Task: estimate the r2SCAN result for InAs [F-43m] (in biaxial tension in (100), equal strains in the plane, free along its normal) (remark: on a k-mesh that may miss the band edges).
Answer: theoretical energy gap E_g at biaxial strain ε = 21% 0.00 eV and theoretical energy gap E_g at biaxial strain ε = 22% 0.00 eV

Task: estimate the r2SCAN result for cleavage on the (010) plane of Si2N2O [Cmc21] (sinoite structure, axes c < b < a, cut between atomic planes 1.37 Å apart, with N outermost on both sides) (remark: on a k-mesh that may miss the band edges).
Answer: theoretical bandgap at a rigid opening displacement of 0.15 Å 5.57 eV, theoretical bandgap at a rigid opening displacement of 0.3 Å 5.43 eV, theoretical bandgap at a rigid opening displacement of 0.45 Å 5.14 eV, theoretical bandgap at a rigid opening displacement of 0.6 Å 4.35 eV, theoretical bandgap at a rigid opening displacement of 0.8 Å 3.33 eV and theoretical bandgap at a rigid opening displacement of 1.05 Å 2.38 eV

Q: What does r2SCAN give for strontium difluoride (SrF₂) [No. 225] (CaF2 prototype, tensile axis ∥ [111], all other σ_ij = 0) (remark: on a k-mesh that may miss the band edges)?
A: The theoretical energy gap E_g at tensile strain ε = 0% is 7.60 eV, the theoretical energy gap E_g at tensile strain ε = 1% is 7.58 eV, the theoretical energy gap E_g at tensile strain ε = 2.5% is 7.55 eV, the theoretical energy gap E_g at tensile strain ε = 5% is 7.49 eV, the theoretical energy gap E_g at tensile strain ε = 7.5% is 7.44 eV and the theoretical energy gap E_g at tensile strain ε = 10% is 7.39 eV.